Simulation summary

calcium zinc phosphide (CaZnP) [C2/m, no. 12], (001) slab, 18.8 Å thick by PBEsol -> electron affinity (EA) 2.2 eV
PtSSe, nanosheet by HSE12s+SOC (remark: doubtful) -> electron affinity (EA) 4.2 eV
zirconium tin sulfide (ZrSnS4) [C2/m, no. 12], nanosheet, number of layers: 1 by r²SCAN+rVV10 -> directionally averaged hole effective mass (harmonic mean) 0.378 m_e
barium silver phosphide (BaAgP) [P63/mmc, no. 194], (11-20) slab, 4.4 Å thick by r²SCAN -> surface energy per unit area 0.7 J m-2
rubidium chromium hydride (Rb3CrH6) [Fm-3m, no. 225] by r²SCAN -> magnetic moment per atom 0.3 μB per atom
CaZnPH [P63mc, no. 186], (11-20) slab, 4.0 Å thick by r²SCAN+rVV10 -> VBM depth below vacuum 4.7 eV
intermetallic Pd5Zn [P-62m, no. 189] by PET-MAD-S 1.6 (machine-learned potential) -> formation energy from the elements -0.2 eV per atom
intermetallic Nb3W4Mo [P4mm, no. 99], (110) slab, 4.5 Å thick by PBEsol -> surface energy per unit area 3.0 J m-2